Calculated properties

CaCl6HgK2 [R3] was studied in r²SCAN+rVV10, where its average volume per atom equals 28.2 Å³/atom.
La6Au3N2 [I4/mmm] was studied in r²SCAN, where its average volume per atom equals 27.1 Å³/atom.
Within r²SCAN, Na2Cr2US6 [C2/m] is found to have an average volume per atom of 21.2 Å³/atom.
Within r²SCAN+rVV10, SrCa3Ni [Pmn21] is found to have an average volume per atom of 36.6 Å³/atom.